Calculated properties

With AK13, we obtain for Ag₂CoS₄Sn [#82] (+1% biaxial strain parallel to (001)) a largest spin moment on one atom of 2.423 μB.
With BEEF-vdW, we obtain for C₁₂H₃₆Cl₁₂O₆S₆Tc₃ [#2] a largest spin moment on one atom of 2.412 μB.
With r2SCAN-L, we obtain for BiMn₂Na₃O₆ [#12] (at 15 gigapascals) a largest spin moment on one atom of 3.486 μB.
With LDA+U, we obtain for Au₂Co₂O₆Te [#12] a largest spin moment on one atom of 2.616 μB.
Calculations on CoPd₇Si₂ [#139] with PBEsol+SOC yield a largest spin moment on one atom of 2.111 μB and a largest orbital moment on one atom, in size of 0.152 μB.
With rMS-RPBEl, we obtain for F₅MnMo [#15] a largest spin moment on one atom of 4.605 μB.
Calculations on F₆SrV [#166] with hybrid DFT (HSE06) yield a largest spin moment on one atom of 0.957 μB.
Calculations on Li₄O₄Rh [#87] with PBEsol+SOC yield a largest spin moment on one atom of 1.665 μB and a largest orbital moment on one atom, in size of 0.018 μB.